DFT results

Q: What does r²SCAN give for GaCrRu2 (Fm-3m)?
A: The formation energy is -0.21 eV per atom.

Task: estimate the r²SCAN result for the Zn3Be3P4 (102) surface (Pmm2).
Answer: surface energy 0.53 J/m²

Q: What does rev-vdW-DF2 give for Pb2Sb2Te3 (R-3m)?
A: The volume is 37.5 Å³ per atom.

Q: What does r²SCAN+U give for ordered Rb0.5Li0.5FeO2 (Pna21)?
A: The largest atomic moment is 3.70 μB, the magnetisation is 0.00 T and the lead of parallel spins over the best other order is -276 meV per magnetic atom.

Q: What does r²SCAN give for Sc2W (P-3)?
A: The density is 7.10 g/cm³, the energy above competing phases is 91 meV/atom, the cohesive energy is 5.25 eV/atom and the states at Fermi level is 0.98 per eV per atom.

Task: estimate the r²SCAN result for Ca3SnO5 (P21/c) (no spin).
Answer: computed band gap 3.26 eV

Q: What does r²SCAN give for Ga16Co7Cr (P4/mmm)?
A: The formation energy is -0.14 eV per atom.

Task: estimate the r²SCAN+rVV10 result for Ga2Te (R-3m).
Answer: volume 28.8 Å³ per atom

Q: What does r²SCAN+rVV10 give for Y2MoO7 (Cc)?
A: The magnetic moment is 0.00 μB per atom.

Q: What does HSE give for Na2BeS2 (Ibam)?
A: The formation energy is -1.21 eV per atom.

Q: What does r²SCAN+rVV10 give for Sb2SiSe5 (P21/c)?
A: The magnetic moment is 0.00 μB per atom.

Task: estimate the r²SCAN+U result for Co4La15SrLi4O32 (C2) (remark: not an altermagnet).
Answer: spin polarisation of a current along its best direction 0.00 %, largest altermagnetic splitting 0.00 eV and mean altermagnetic splitting 0.000 eV

Task: estimate the GGA-PBEsol result for ordered MoFeGe0.25Si0.75 (Pmn21).
Answer: volume 12.5 Å³ per atom

Task: estimate the r²SCAN result for cubic dititanium carbide.
Answer: bulk modulus 148 GPa

Q: What does r²SCAN+rVV10 give for NiZnLa2S5 (Pnma)?
A: The density is 4.96 g/cm³, the energy above competing phases is 129 meV/atom and the cohesive energy is 4.99 eV/atom.

Q: What does PBEsol+DMFT at 600 K with a fixed double counting give for V4MoS8 (Cm) (double counting: fixed, kelvin: 600)?
A: The magnetic ions' share of the states at the poorer edge of the gap by DMFT, taken as 0 if there is no gap or a wide band sets it is 0.00 %.